Calculated properties

formula  system  theory  remark  result
Ru (0001), bare  reaction Ru(EtCp)(NC4H4) → Ru(EtCp)* + NC4H4* (Ru(EtCp)(NC4H4) = (ethylcyclopentadienyl)(pyrrolyl)ruthenium) at a full inhibitor layer of butanethiol (bound by BuSH → C4H9S* + ½ H2; 5.7 per nm²), less one molecule per cell,, cell footprint 1.57 nm², gas pressure set to 10 Pa  transition-state theory on rev-vdW-DF2//r²SCAN+rVV10  not checked against measurements; an unconfirmed saddle; the inhibitors move aside, over an unknown barrier; the top may be a constrained point on the way into the layer; with estimated vibrations  log10 of the rate constant from the adsorbed state in s⁻¹ at 250 °C -13.6
amorphous HfO₂ with 6.7 OH/nm²  reaction O-H* + Ru(cymene)(chd) → O-Ru(chd)(cymene·H)* (Ru(cymene)(chd) = (1,3-cyclohexadiene)(p-cymene)ruthenium), cell footprint 1.19 nm², gas pressure set to 10 Pa  transition-state theory on optB88-vdW//r²SCAN+rVV10  r2SCAN+rVV10 missed its lab check on sticking probabilities; a lower path may exist; one patch of a glass that a learned potential made; with estimated vibrations  log10 of the rate constant from the adsorbed state in s⁻¹ at 250 °C -1.9
a-Si₃N₄ slab terminated by NH₂ (4.3 nm⁻²) and NH (4.3 nm⁻²)  reaction Ru(tmm)(CO)3 → Ru(tmm)(CO)2* + CO (Ru(tmm)(CO)3 = tricarbonyl(trimethylenemethane)ruthenium) at a full inhibitor layer of butyltrihydroxysilane (bound by Si(nBu)(OH)3 + NH2* → SiC4H11O3* + NH3; 3.4 per nm²), cell footprint 1.16 nm², gas pressure set to 10 Pa  transition-state theory on optB88-vdW//r²SCAN+rVV10  not checked against measurements; from a constrained structure, not a true saddle; its edge-sharing tetrahedra may be unusually reactive; one patch of a glass that a learned potential made; the slab has a lower form; with estimated vibrations  log10 of the rate constant from the adsorbed state in s⁻¹ at 250 °C -30.5
dried a-SiO₂ substrate with strained Si exposed at the surface and free OH at 1.4 groups/nm²  reaction O-H* + PCl3 → O-PCl2* + HCl, cell footprint 1.45 nm², gas pressure set to 10 Pa  transition-state theory on optB88-vdW//r²SCAN+rVV10  r2SCAN+rVV10 missed its lab check on sticking probabilities; one patch of a glass that a learned potential made; the slab has a lower form; with estimated vibrations  log10 of the rate constant from the adsorbed state in s⁻¹ at 250 °C -0.9
Co (0001), bare  reaction Zr(NMe2)4 → Zr(NMe2)3* + NMe2* (Zr(NMe2)4 = tetrakis(dimethylamido)zirconium), cell footprint 0.84 nm², gas pressure set to 10 Pa  transition-state theory on rev-vdW-DF2//r²SCAN+rVV10  this method missed its lab check on sticking probabilities; crowded by its periodic images  log10 of the rate constant from the adsorbed state in s⁻¹ at 250 °C 8.0
Mo (110), bare  reaction MoO2(acac)2 → C10H13MoO6* + H* (by C-H scission; MoO2(acac)2 = bis(acetylacetonato)dioxomolybdenum) at a full inhibitor layer of acetic acid (bound by AcOH → C2H3O* + O* + ½ H2; 3.9 per nm²), cell footprint 1.54 nm², gas pressure set to 10 Pa  transition-state theory on optB88-vdW//r²SCAN+rVV10  not checked against measurements; with estimated vibrations  log10 of the rate constant from the adsorbed state in s⁻¹ at 250 °C -18.8
amorphous Al2O3 with 7.2 OH per nm²  reaction W(CO)6 → W(CO)5* + CO at a full inhibitor layer of aniline (bound by aniline + OH* → C6H6N* + H2O; 4.5 per nm²), 1.11 nm² cell, gas at 10 Pa  transition-state theory on rev-vdW-DF2//r²SCAN+rVV10  not checked against measurements; from a constrained structure, not a true saddle; one patch of a glass that a learned potential made; the slab has a lower form; with estimated vibrations  log10 of the rate constant from the adsorbed state in s⁻¹ at 250 °C -59.1
W (110), bare  reaction Mo(PhEt)2 → C16H19Mo* + H* (by C-H scission; Mo(PhEt)2 = bis(ethylbenzene)molybdenum) at a full inhibitor layer of butylphosphonic acid (bound by BuPO3H2 → PC4H10O3* + ½ H2; 5.4 per nm²), cell footprint 1.48 nm², gas pressure set to 10 Pa  transition-state theory on optB88-vdW//r²SCAN+rVV10  not checked against measurements; from a constrained structure, not a true saddle; with estimated vibrations  log10 of the rate constant from the adsorbed state in s⁻¹ at 250 °C -56.5
amorphous TiO₂ with 4.1 OH/nm²  reaction MoCl5 → MoCl4* + Cl* at a full inhibitor layer of acetylacetone (enol) (bound by Hacac + OH* → C5H7O2* + H2O; 2.0 per nm²), less one molecule per cell,, cell footprint 1.46 nm², gas pressure set to 10 Pa  transition-state theory on optB88-vdW//r²SCAN+rVV10  not checked against measurements; from a constrained structure, not a true saddle; one patch of a glass that a learned potential made; the true top may be higher; with estimated vibrations  log10 of the rate constant from the adsorbed state in s⁻¹ at 400 °C 7.3
Cu (111), bare  reaction Ru(EtCp)2 → C14H17Ru* + H* (by C-H scission; Ru(EtCp)2 = bis(ethylcyclopentadienyl)ruthenium) at a full inhibitor layer of 1-octanethiol (bound by OctSH → C8H17S* + ½ H2; 6.1 per nm²), less one molecule per cell,, cell footprint 1.48 nm², gas pressure set to 10 Pa  transition-state theory on optB88-vdW//r²SCAN+rVV10  not checked against measurements; a structure isn't fully relaxed; from a constrained structure, not a true saddle; with estimated vibrations  log10 of the rate constant from the adsorbed state in s⁻¹ at 250 °C -23.2